DFT results

Within r²SCAN on r²SCAN+rVV10 geometries, a surface Al atom (bonded to 5 O, and to F of the adsorbate; 2.0 Å below the adsorbate-free surface's top heavy atom) beside intact adsorbed CH3F on amorphous Al2O3 surface at a coverage of 7.2 OH per nm² (adsorbate coverage of 0.90 per nm²) (remark: one small patch, and a learned potential made the glass; the surface is metastable, as it has a lower form) is found to have a net Bader charge of the aluminum atom in the ground state of 2.52 e and a final-state partial charge on Al from Bader analysis, including the charge of the core hole of 2.98 e.